Computed values

TiNiP (space group P63/mmc)
functional: DFT-PBEsol
remark: without LO-TO splitting
top zone-centre optical mode: 472 cm⁻¹